First-principles data

compound	system	method	remark	initial-state O 1s binding-energy shift (relative to its element's mean in the defect-free film) [eV]	initial-state O 1s binding-energy shift (relative to the same atom without the defect) [eV]
amorphous InGaZnO4 of low density (5.53 g/cm³)	O atom (bonded to 1 In and 3 Zn; 2.73 Å from the defect) at an O vacancy holding one H (charge +1; as H on metal; the missing O was bonded to 1 In, 1 Ga and 1 Zn; nearest metals Zn at 1.9 Å, In at 2.1 Å, Ga at 2.7 Å, Zn at 3.4 Å and Zn at 3.4 Å)	r²SCAN	not checked against measurements; a learned potential made the glass; includes a lasting rearrangement of the glass; without the cell's charged background, about 0.2 eV higher per unit of positive charge; with the core hole its sign may differ	0.02	0.07